First-principles data

| Crystal | System | Functional | Remark | E_vac − E_CBM [eV] |
|---|---|---|---|---|
| ZrPtS2Se2 | sheet | SCAN | doubtful | 5.19 |